Computed values

Formula; Space group; Method; Hole effective mass (harmonic mean over directions) [m_e]
trigonal Sn3As2S6; P-3, trigonal; r2SCAN+SOC; 0.226